Simulation summary

crystal	symmetry	system	theory	remark	surface formation energy [J m⁻²]
NiPtSb4	P2/m	(110)-oriented surface, 6.3 Å thick film	HSE	doubtful: it includes the strain energy of another functional's geometry	0.62
In2Te	P-3m1	(0001)-oriented surface, 5.5 Å thick film	WC	doubtful: it includes the strain energy of another functional's geometry	0.36
BiAgCs2Cl6	I4/m	(100)-oriented surface, 7.5 Å thick film	PET-OMAD-S (machine-learned potential)	-	0.20
CdSrBaAs2	Cmc21	(010)-oriented surface, 8.7 Å thick film	MS-PBEl	doubtful: it includes the strain energy of another functional's geometry	0.56
ZrCuP2	P4/nmm	(100)-oriented surface, 8.9 Å thick film	GGA-PBEsol	-	1.59
PdCoY4	C2/c	(010)-oriented surface, 13.1 Å thick film	r²SCAN+rVV10	-	1.01
Pt2BaSb2	C2/m	(110)-oriented surface, 9.5 Å thick film	HSE	doubtful: it includes the strain energy of another functional's geometry	0.61
Y3Ca	P-6m2	(11-20)-oriented surface, 3.6 Å thick film	HSE	doubtful: it includes the strain energy of another functional's geometry	0.92
NiCoMn2	I-4m2	(100)-oriented surface, 3.5 Å thick film	r²SCAN	-	1.59
CoGa2	Fddd	(010) surface, 6.5 Å film	r²SCAN	-	1.42
Mg2Ba3	P4/mmm	(101)-oriented surface, 12.6 Å thick film	r²SCAN	-	0.48
CuPt2	Cmcm	(001)-oriented surface, 9.7 Å thick film	HSE	doubtful: it includes the strain energy of another functional's geometry	2.01
Pd6Y2B	R-3m	(0001)-oriented surface, 13.9 Å thick film	HSE	doubtful: it includes the strain energy of another functional's geometry	1.32
Pt5Zn	P4/mmm	(110) surface, 9.7 Å film	HSE	doubtful: it includes the strain energy of another functional's geometry	1.83
TaCo5Al4	P4/mmm	(101) surface, 8.2 Å film	GGA-PBEsol	-	3.07
NiCuSb2	P-3m1	(11-20) surface, 6.1 Å film	r²SCAN	-	0.93
CaMg3	P63/mmc	(10-11) surface, 3.9 Å film	HISS	doubtful: it includes the strain energy of another functional's geometry	0.66
AgCu3	P4/nmm	(100) surface, 6.8 Å film	SG4	doubtful: it includes the strain energy of another functional's geometry	1.62
Ga2RhSc3	P4/mmm	(110)-oriented surface, 9.3 Å thick film	r²SCAN+D3(BJ)-ATM	-	1.57
Al2Ca3O6	I4/mmm	(101)-oriented surface, 3.6 Å thick film	GGA-PBEsol	-	1.01
Sn2CuAu	P-3m1	(10-10)-oriented surface, 11.0 Å thick film	GGA-PBEsol	-	0.82
AlGa5Mg6	Immm	(001)-oriented surface, 6.4 Å thick film	r²SCAN+D3(BJ)+SOC	doubtful: it includes the strain energy of another functional's geometry	0.90
Sn2CuAu2Ni	Immm	(100)-oriented surface, 7.9 Å thick film	GGA-PBEsol	-	1.01
anti-CdCl2-type Cs2O	R-3m	(11-20) surface, 8.3 Å film	r²SCAN	-	0.22